According to HSE06, an adatom of vanadium on free-standing monolayer 2H-MoS2 (remark: such sites, shapes and spins missed their lab check) has an elevation of the vanadium atom above the sheet's outer plane of atoms with charge +1 of 1.52 angstrom, a q_Bader(V), charge state +1 of 1.05 e, a total spin moment, charge state 0 of 5 μB, a minimum V–S distance for defect charge 0 of 2.30 angstrom, an elevation of the vanadium atom above the sheet's outer plane of atoms with charge 0 of 1.31 angstrom and a q_Bader(V), charge state 0 of 1.02 e.